{"compound": "Cu2Ni3SbO8", "space_group": "R-3m", "method": "PBEsol", "density [g/cm³]": 6.365, "mean distance to the nearest neighbour [Å]": 1.960, "lattice constant a [Å]": 5.821, "lattice constant c [Å]": 14.75, "mean distance from the Cu site to its 4 nearest neighbours [Å]": 1.976}